* CrFeCo2 in #119, (100) slab, 5.2 Å thin film: DFT-r2SCAN (remark: doubtful) work function 4.44 eV